First-principles data

## α-cristobalite SiO2(101) with 4.9 single silanols per nm², band of the bend of OH bonded to Si (mixed with the Si-O stretch of OH bonded to Si; motion of the slab's own bonds; the lower in wavenumber of 2 such; 4 modes per cell) at the reacting site after the step O-H* + MoOCl4 → O-MoOCl3* + HCl, 1.6 nm² cell
PBEsol results
remark: such values missed their lab check in r2SCAN+rVV10; the product may have lower forms
intensity-weighted band centre (harmonic): 876 cm^-1